Ag₄Cu (I4/m, #87), (101) surface, 10.0 Å thick layer / r²SCAN+SOC / work function Φ 4.0 eV
Hf₄ZnInC₂ (P6̄m2, #187), (112̄0) surface, 4.9 Å thick layer / r2SCAN / work function Φ 3.5 eV
VRh₃ (P6₃/mmc, #194), (0001) surface, 10.7 Å thick layer / OFR2 / work function Φ 5.0 eV
Au2Ga2Sb (P63/mmc), (0001) surface, 6.4 Å film / HSE06 / work function Φ 4.2 eV
Rh₂AsSb (P2₁/c, #14), (001) surface, 5.8 Å thick layer / PBEsol / work function Φ 4.8 eV
Mn5Fe2Ni3 (P4/mmm), (110) surface, 4.0 Å film / PBEsol / work function Φ 4.3 eV
Zr₂NbSe₆, I atom occupying a Se lattice site (I_Se) (next to 1 Nb and 2 Zr) in a sheet, 1-in-18 replacement / HSE06 (remark: doubtful) / work function Φ 4.9 eV
YbNi2B2C (I4/mmm), (100) surface, 6.9 Å film / HSE06 / work function Φ 3.8 eV
V₂NiSi₂ (C2/m, #12), (001) surface, 22.8 Å thick layer / HSE06 / work function Φ 4.2 eV
Pd₃Bi (Pmma, #51), (100) surface, 7.0 Å thick layer / HSE06 / work function Φ 4.6 eV
HgTlF₆ (P1̄, #2), 2D sheet, layer number N = 1 / r²SCAN+D3(BJ) / work function Φ 9.1 eV
Cr₄Al (I4/m, #87), (110) surface, 9.0 Å thick layer / r2SCAN / work function Φ 3.9 eV